First-principles data

The (110) surface of AgSn (I4/m) (15.0 Å film) was studied in r²SCAN, where its γ_surf equals 0.44 J m-2.
A neutral Ga monovacancy (V_Ga) (site 1 of 5) in tetragonal Ca₂Ga₇Ge (P4̄m2, No. 115) (30-atom supercell, elemental reference states) was studied in PET-OMat-S (machine-learned potential), where its defect formation energy equals 0.56 eV.
A substitutional Bi impurity at the Sn site (Bi_Sn) in rhombohedral Na₃Sn₂F₆Cl (R3̄c, No. 167) (1 in every 4 substituted) was studied in HSE06 (remark: doubtful: it includes the strain energy of another functional's geometry), where its substitution energy E_sub equals 1.82 eV.
Within DD-r2SCANH, Ni substituting for Mo in scheelite-type SrMoO4 (I41/a) (1 in 4) is found to have a computed largest gap near E_F of 3.288 eV, a computed energy gap between occupied and unoccupied states of 3.288 eV, a total spin moment per cell of 4 Bohr magnetons and a largest on-site spin moment of 0.889 Bohr magnetons.
tetragonal GeSe₂ (I4̄2d, No. 122) was studied in revTPSS, where its computed largest gap near E_F equals 1.823 eV and its computed energy gap between occupied and unoccupied states equals 1.823 eV. In the lab, GeSe2 (amorphous) shows an optical gap of 2.1 eV (298 K).
Within PBEsol, a substitutional Nb impurity at the In site (Nb_In) in rock salt InSe (Fm3̄m, No. 225) (1 in every 16 substituted) is found to have an average DOS within approximately ±0.4 eV of the Fermi level of 0.411 states/eV per atom.
a (112̄0)-oriented rhombohedral BaSrPtZn surface (R3m, No. 160) (6.7 Å thick film) was studied in HSE06, where its computed electronic band gap equals 0.00 eV.
The (010) surface of Sc2TiRu3Si3 (Amm2) (5.8 Å film) was studied in rev-vdW-DF2, where its average DOS within approximately ±0.2 eV of the Fermi level equals 0.887 states/eV per atom.
tetragonal CaPd₄Bi₂ (P4₂/mnm, No. 136) was studied in MACE-MPA-0 (machine-learned potential), where its lowest q = 0 optical phonon frequency ν_opt (minus sign if imaginary) equals 14.10 1/cm.
a (100)-oriented tetragonal Hf₃Si surface (I4/mmm, No. 139) (6.2 Å thick film) was studied in SCAN+rVV10, where its electron work function equals 4.05 eV.
A neutral La monovacancy (V_La) in cubic CaLaCo₄ (F4̄3m, No. 216) (24-atom supercell, elemental reference states) was studied in r²SCAN, where its defect formation energy equals 0.89 eV.
A neutral native Ir interstitial (Irᵢ) in trigonal Mg₃Y₃IrPt₂ (P31m, No. 157) (27 atoms per supercell) was studied in r²SCAN, where its average DOS within approximately ±0.4 eV of the Fermi level equals 0.566 states/eV per atom.
A substitutional Ni impurity at the Se site (Ni_Se) (3-fold site) in monoclinic Bi₂Se₃O₁₀ (C2/c, No. 15) (1 in every 6 substituted) was studied in PBEsol, where its total spin moment per cell equals 4 Bohr magnetons and its largest on-site spin moment equals 1.816 Bohr magnetons.
Within r2SCAN+rVV10, the (001) surface of Ta2Nb2Mn (I4/mmm) (8.1 Å film) is found to have a γ_surf of 3.14 J m-2.
A substitutional As impurity at the Te site (As_Te) (site 2 of 6) in a sheet of Bi₅SbS₃Te₆ (1 in every 12 substituted) was studied in PBEsol, where its a-axis length equals 4.183 Å, its b-axis length equals 11.12 Å, its height difference Δz between the highest and lowest atoms equals 7.583 Å, its doped-site bond distance d_avg, averaged over the 6 nearest neighbours equals 3.006 Å and its areal strain based on area per atom equals -0.792 %.
Within HSEsol, a (100)-oriented tetragonal HfRuPdGa surface (I4̄m2, No. 119) (8.4 Å thick film) (remark: doubtful: it includes the strain energy of another functional's geometry) is found to have a γ_surf of 2.29 J m-2.
triclinic K₂AsPH₂ (P1, No. 1) was studied in PBEsol, where its V/N equals 25.4 A^3/atom.
Within PBEsol, the (001) surface of FeSi2 (P4/mmm) (15.3 Å film) is found to have a γ_surf of 2.29 J m-2.
A neutral Si vacancy (site 3 of 5) in SnSi3 (P-4m2) (24-atom cell) was studied in r²SCAN (remark: doubtful), where its total spin moment per cell equals 0.386 Bohr magnetons and its largest on-site spin moment equals 0.051 Bohr magnetons.
Within MS1, a (100)-cut slab of HfTi₂Al₂ (thickness ≈ 7 Å, indices referred to the ordered cell) is found to have an average DOS within approximately ±0.2 eV of the Fermi level of 1.058 states/eV per atom.
A substitutional Nb impurity at the Ti site (Nb_Ti) (next to 1 S and 5 Se) in a sheet of Hf₃Ti₂S₄Se₆ (1 in every 4 substituted) was studied in HSE06 (remark: doubtful), where its electron work function equals 5.27 eV.
Within HISS, a (110)-oriented cubic Y₂ZnAl surface (Fm3̄m, No. 225) (10.0 Å thick film) is found to have a computed electronic band gap of 0.00 eV.
The (001) surface of Ti2TaGe6 (C222) (13.5 Å film) was studied in PBEsol, where its computed electronic band gap equals 0.00 eV.
A neutral interstitial O atom (Oᵢ) in trigonal Zr₆CoSi₂ (P31m, No. 157) (27 atoms per supercell) was studied in vdW-DF-cx, where its average DOS within approximately ±0.4 eV of the Fermi level equals 0.930 states/eV per atom.
a (110)-oriented monoclinic La₂Fe₂P₂N surface (C2/m, No. 12) (6.9 Å thick film) was studied in r²SCAN, where its computed electronic band gap equals 0.00 eV.
Within optB86b-vdW, W substituting for Mo in TiMoCoAl (F-43m) (1 in 8) is found to have an average DOS within approximately ±0.4 eV of the Fermi level of 1.202 states/eV per atom, a near-E_F spin polarization of -2.45 %, a total spin moment per cell of 21.54 Bohr magnetons and a largest on-site spin moment of 1.284 Bohr magnetons.
Within HSE06, a (101̄1)-oriented rhombohedral Rh₃In₄ surface (R3̄m, No. 166) (11.5 Å thick film) is found to have an electron work function of 4.09 eV.
A substitutional Ta impurity at the Hf site (Ta_Hf) (3-fold site) in hexagonal Hf₄BiAsP₂ (P6̄m2, No. 187) (1 in every 16 substituted) was studied in r²SCAN, where its substitution energy E_sub equals 1.35 eV.
Within HSE06, BaSr2TeS2 (Cc) is found to have an E_form of -2.15 eV/atom.
Within HSE06, a neutral Y monovacancy (V_Y) in tetragonal MgY₂AlN (P4/mmm, No. 123) (30 atoms per supercell) is found to have an average DOS within approximately ±0.4 eV of the Fermi level of 0.297 states/eV per atom.
Mo substituting for Ru in RuCuAl (F-43m) (25% Mo) was studied in r²SCAN, where its a-axis length equals 5.663 Å, its doped-site bond distance d_avg, averaged over the 4 nearest neighbours equals 2.433 Å and its relative change in volume per atom equals 1.866 %.
Within PBEsol, a substitutional Ga impurity at the Zn site (Ga_Zn) in antiperovskite Ni₃ZnC (1 in every 8 substituted) is found to have a substitution energy E_sub of -0.35 eV.